{"formula": "amorphous Al2O3 with 7.2 OH per nm²", "case": "MoCl5 adsorbed on a full inhibitor layer of iodoethane (bound by EtI + H* → C2H5* + HI; 4.5 per nm²), 1.11 nm² cell", "xc": "transition-state theory on optB88-vdW//r2SCAN+rVV10", "remark": "not checked against measurements; one patch of a glass that a learned potential made; the slab has a lower form; with estimated vibrations", "Arrhenius activation energy of molecular desorption at 400 °C [eV]": 1.32, "log10 of the molecular desorption rate constant in s⁻¹ at 250 °C": 6.7, "log10 of the molecular desorption rate constant in s⁻¹ at 400 °C": 9.5, "log10 of the molecular desorption rate constant in s⁻¹ at 550 °C": 11.3}
{"formula": "amorphous indium gallium zinc oxide with an atomic ratio of In:Ga:Zn = 1:2:1", "case": "Ga atom (bonded to 5 O at 1.82 to 2.18 Å), defect-free, quenched sample 2", "xc": "DFT-r2SCAN", "remark": "such values missed their lab check; a learned potential made the glass", "⁷¹Ga QCC (C_Q) [MHz]": -30.1, "quadrupolar asymmetry parameter η_Q": 0.54}
{"formula": "Au", "sg": "Fm-3m", "case": "r2SCAN structure", "xc": "HSE06 + Boltzmann transport with a constant mean free path", "remark": "not checked against measurements", "Δρ_⊥/ρ_0 (orbital, averaged over three axes, Bλ = 100 T·nm) [%]": 0.041, "Δρ_⊥/ρ_0 (orbital, averaged over three axes, Bλ = 1000 T·nm) [%]": 2.5, "relative resistivity change from orbital motion in a longitudinal magnetic field, averaged over three axes at Bℓ = 100 T nm [%]": 0.082, "relative resistivity change from orbital motion in a longitudinal magnetic field, averaged over three axes at Bℓ = 1000 T nm [%]": 5.1}
{"formula": "Zr on Mo's site beside an adatom of H in free-standing monolayer 2H-MoS2", "xc": "DFT-HSE06", "remark": "the same atoms are lower as another defect; such values missed their lab check", "transition level ε(+/0) measured from the VBM [eV]": -0.06, "transition level ε(+/0) measured down from the CBM [eV]": 2.28, "ε(+1/0) vs. vacuum [eV]": -6.43, "transition level ε(0/-) measured from the VBM [eV]": 0.87, "transition level ε(0/-) measured down from the CBM [eV]": 1.35, "ε(0/-1) vs. vacuum [eV]": -5.51}
{"formula": "the gas-phase dissociation HNEt2⁺ → NHEt⁺ (rearranged) + C2H5", "case": "parent molecule: diethylamine", "xc": "ωB97M-V//ωB97X-D3(BJ)", "remark": "not checked against measurements", "fragmentation energy at 0 K [eV]": 0.78}
{"formula": "amorphous indium gallium oxide with an atomic In:Ga ratio of 1:5", "case": "O vacancy holding one H (charge 0; as H on metal; the missing O was bonded to 3 Ga; nearest metals Ga at 1.8 Å, Ga at 2.1 Å, Ga at 2.3 Å, Ga at 3.2 Å and Ga at 3.3 Å)", "xc": "LAK on r2SCAN geometries", "remark": "not checked against measurements; a learned potential made the glass; it may ionize in a larger cell; this form is never the stable one in HSE06", "In, Ga and H hyperfine-induced ESR width (SD of the full spectrum about its centre) [mT]": 276.5, "second-moment width √M_2 of the full In, Ga and H ESR hyperfine envelope omitting the nucleus with the largest share of M_2 [mT]": 30.8, "spin participation number divided by the number of atoms in the cell (N ≈ 180)": 0.041}
{"formula": "wurtzite AlN", "sg": "P63mc", "case": "Y on Al's site next to a vacancy of Al, in the lowest form on its migration path", "xc": "DFT-r2SCAN", "remark": "a rival form or path lies close; not checked against measurements", "relaxation volume ΔV_rel of the -3 charge state, Fermi energy at the valence band edge [Å3]": 17.0, "relaxation volume (charge state -3, electron reservoir at the CBM) [Å3]": -3.3}
{"formula": "Ge", "sg": "Fd-3m", "case": "Lomer edge dislocation, Burgers vector 1/2⟨110⟩, line along ⟨110⟩, glide plane (001), core structure: 5/7 ring, dipole array with cores 20 Å apart", "xc": "DFT-r2SCAN", "remark": "not checked against measurements; the cell has little or no gap, so it may not be converged; depends a little on where the elastic correction puts the line; the crystal between the cell's cores is strongly sheared", "E_c at r_0 = b [eV/Å]": 0.089}
{"formula": "Rh on Ru's site in amorphous Ru37Ta37N26", "case": "mean over sites", "xc": "PBEsol on r2SCAN geometries", "remark": "not checked against measurements; a learned potential made the glass; only 2 sites gave a value", "substitution energy with bulk Rh and bulk Ru as reference states [eV]": -0.32}
{"formula": "an O vacancy holding one H in amorphous In-Hf oxide (In:Hf = 5:1)", "case": "charge +1, with H bonded to In at 1.96 Å, In at 1.98 Å, and 2.80 Å from the nearest O", "xc": "DFT-r2SCAN", "remark": "a learned potential made the glass; this method's wavenumbers just missed their lab check", "highest-frequency H vibrational mode (harmonic) [cm^-1]": 1303, "Bader charge of the hydrogen atom [e]": -0.50}
{"formula": "H_i defect in amorphous In-Ga oxide, cation ratio In:Ga = 2:1", "case": "180-atom sample no. 4, Fermi level at the conduction band minimum, against ½H2", "xc": "DD-PBE0", "remark": "a learned potential made the glass; the activation energy is too high, to judge by measurements", "sum of the lowest formation energy and the long-range migration barrier, charge +1 [eV]": 0.44}
{"formula": "Ti at the Ru(0001)/TiN(001) coincidence interface", "case": "one solute atom per 1.01 nm², matched at 16:11 surface cells, rotated by 4.3°, TiN strained by 3.1% and -0.2%", "xc": "RPBE", "remark": "the same calculation in r2SCAN missed its lab check; an idealized interface, with no sites tried inside the TiN", "change in Griffith work of interfacial separation per solute atom (Rice-Wang, negative if embrittling), solute on the ruthenium fracture surface [eV]": 0.20}
{"formula": "4H-CSi", "case": "C_i-H_i associate, 4H polytype, charge 0, spin 1/2, about Cs symmetry", "xc": "r2SCAN on HSE06 geometries", "total spin population on the C atoms [electrons]": 0.82, "total spin population on the H atoms [electrons]": 0.00, "total spin population on the Si atoms [electrons]": 0.17}
{"formula": "Ni(acac)2 adsorbed on Al/Ni-terminated NiAl(110) precovered with 1.2 acac per nm²", "case": "1.64 nm² cell, acac: acetylacetonate", "xc": "rev-vdW-DF2", "shortest nickel-nickel bond from adsorbate to surface [Å]": 2.57, "shortest interfacial Ni–Al bond, adsorbate Ni to surface Al [Å]": 2.67, "shortest interfacial O–Al bond, adsorbate O to surface Al [Å]": 1.88, "d_max(C-C) within the adsorbate [Å]": 1.51, "maximum Ni-O bond length within the adsorbate [Å]": 2.05, "maximum C-O bond length within the adsorbate [Å]": 1.32}
{"formula": "zinc-blende InP", "sg": "F-43m", "case": "C on P's site next to S on P's site, charge 0, Cs symmetry", "xc": "DFT-r2SCAN", "average C–In bond length (4 bonds of the defect C, 64-site supercell, single k-point) [Å]": 2.228, "total spin magnetic moment [μ_B]": 0}
{"formula": "H_i in a melt-quenched a-InGaZnO4 model, dT/dt = -270 K/ps during the quench", "case": "charge -1, with H bonded to In at 1.75 Å, Zn at 1.99 Å, and 2.52 Å from the nearest O", "xc": "DFT-r2SCAN", "remark": "a learned potential made the glass; this method's wavenumbers just missed their lab check", "highest-frequency H vibrational mode (harmonic) [cm^-1]": 1653, "Bader charge of the hydrogen atom [e]": -0.38}